Simulation summary

Crystal, Case, Functional, Remark, Result
O interstitial near the amorphous SiO2/amorphous InGaZnO4 interface, "1.8 Å deep in the amorphous SiO2 measured from interface #1, number of Si bonds 2 for charge +2 e and 2 for charge -2 e", HISS, one site in one model; the same calculation in HSE06 missed its lab check, defect effective U parameter centered on charge state -1 -0.06 eV
a-In-Ga-Zn-O (In:Ga:Zn = 1:1:2) containing an O_i defect, "where the defect of charge 0 is a peroxide species, each O coordinated to Ga and Zn, the first at 1.93 and 2.04 Å, the second at 1.89 and 1.97 Å, respectively", HSE06, "a learned potential made the glass; not checked against measurements, and a related check on crystals missed; a single hole may be bound too weakly; one site in one model; includes a lasting rearrangement of the glass", effective electron correlation energy (U) -0.42 eV